Calculated properties

crystal  space group  system  method  remark  result  measured
non-crystalline Si3N4 with areal densities of 4.3 fluorine atoms/nm² and 4.3 NH groups/nm²  -  etch step F2(g) → F (on a further H) + F (on a further N), with the surface's N-H parted, which frees HF (the first reaction of F2 near the Si-N back bond of (*N)3SiF), at a site with one N that starts bonded to Si at 1.74, Si at 1.77 and Si at 1.79 Å, 1.16 nm² cell  r2SCAN+rVV10  this method missed its lab check on barriers; another bond may react more easily; its edge-sharing tetrahedra may be unusually reactive; no saddle was found; one patch of a glass that a learned potential made; one site of one small amorphous model; the barrier from the intact adsorbed state is unknown; the surface is metastable, as it has a lower form  energy barrier measured from the path's initial state 0.00 eV  -
Al3Ta  I4/mmm, no. 139  (1 0 3)-oriented surface, outer planes as cut: Al/Al/Ta/Al at depths of 0.0/0.6/1.1/1.7 Å, axes: 3.8 × 3.8 × 8.6 Å  rev-vdW-DF2  not checked against measurements  work function Φ 4.50 eV  Al3Ta (phase not stated): work function 3 eV (1500 K, approximate)
monoclinic HfO2  P2_1/c, no. 14  C_{O}–S_{O}, charge +4, at a 3-fold site of O, C1 symmetry, local vibrational mode: the highest of 3, mainly a stretch of O-C  RPBE at r2SCAN's lattice  its lab check passed, but had no case like this  harmonic wavenumber 1290 cm-1  -
Pt(111) (clean surface)  -  reaction [C5H14NSi]* + MoO2Cl2 → Cl* + [C5H14NSi]MoO2Cl* at a full inhibitor layer of (dimethylamino)trimethylsilane (bound by SiMe3(NMe2) → SiC5H14N* + ½ H2; 1.8 per nm²), supercell area of 1.67 nm²  r2SCAN+rVV10  not checked against measurements  reaction energy from the separated reactants to the adsorbed products -1.02 eV  -